crystal	space group	case	theory	result	experimental value
UCuGe (uranium copper germanide)	P-6m2	(11-20) slab, slab thickness = 6.1 Å	DFT (PBEsol)	mean distance to the nearest neighbour 2.566 Å; distance between the film's outermost nuclei 4.345 Å; shortest distance between two atoms 2.378 Å	-
CdO (cadmium monoxide)	P63/m	-	hybrid DFT (HSE06)	computed smallest direct gap 1.486 eV	CdO (Fm-3m): smallest direct gap = 2.3 eV (approximate)
ScTa2Ru	Immm	(010) surface, 9.0 Å film	MGGAC	computed band gap 0.00 eV	-
MgMnGe (magnesium manganese germanide)	-	(100) film, thickness of about 8 Å, with substitution of the outermost Mg by Zn	DFT (r2SCAN)	density of states within about 0.2 eV of the Fermi level 0.570 states/eV per atom; spin polarisation near the Fermi level -28.99 %; largest spin moment on one atom 3.703 μB	-
Tl2ZrCl4Br2	C2/m	I substituting for Br, 1 in 8	PBE0	computed widest gap near the Fermi level 4.559 eV; computed gap between filled and empty levels 4.559 eV	-
YCoGe2 (yttrium cobalt germanide)	Cmcm	(100) slab, slab thickness = 6.1 Å	SG4	work function 4.00 eV	-
ZrPd2Si2	Cmc21	neutral Pd-on-Si antisite (5-fold site), 30-atom cell, from the pure elements	DFT (PBEsol)	formation energy 1.76 eV	-
intermetallic MgLaZnIn2(100) surface	I-4m2	slab thickness = 9.0 Å	DFT (r2SCAN)	mean distance to the nearest neighbour 2.796 Å; distance between the film's outermost nuclei 6.455 Å; shortest distance between two atoms 2.617 Å	-